Calculated properties

Compound; Method; Stretched C-H bond length in the TS geometry (bond breaking) [angstrom]; Magnitude of the imaginary frequency at the transition state in the rigid-slab approximation [cm^-1]; net Bader charge of the adsorbate at the transition state [e]; ZPE correction to the forward barrier [eV]
cleavage of H from the cyclic adsorbate cyclo[C(C(C)(CH2))CCHC(CH2)CHCH]*, leaving cyclo[C(C(C)(CH2))CCC(CH2)CHCH]* and H*, on Ru(10-15); rev-vdW-DF2; 1.61; 848; -1.63; -0.14
cyclo[C(CHC)CHCHCHCHCH]* → cyclo[C(CC)CHCHCHCHCH]* + H* on Mo(111); rev-vdW-DF2; 1.58; 967; -2.26; -0.23